We ran r2SCAN on Y+Mo co-substituted HfO<sub>2</sub> with the tetragonal P42/nmc structure (cation-site fractions: 12.5% Y, 6.25% Mo) (stress-free, one quasi-random Hf26Y4Mo2O64 cell) (remark: the same calculation in r2SCAN+rVV10 missed its lab check; the tetragonal cell is distorted, and is tetragonal only on average) and found that its energy relative to the polar Pca21 phase is -0.4 meV per formula unit.

When an O atom (bonded to 1 Ga and 2 Zn at 1.82 to 2.00 Å) in amorphous Ga-Zn-O with Ga:Zn = 1:2 (defect-free, quenched sample 7) is calculated with r²SCAN with semicore states (remark: such values missed their lab check; a learned potential made the glass), the quadrupole coupling C_Q of ¹⁷O is 2.39 MHz.